r²SCAN gives H interstitial at the (101) twin boundary in MnP-type NiSi (energetically preferred interstitial position, 1.01 nm² of boundary area per solute atom) (remark: not checked against measurements) a segregation energy from an interstitial site in bulk NiSi (negative if bound) of -0.79 eV.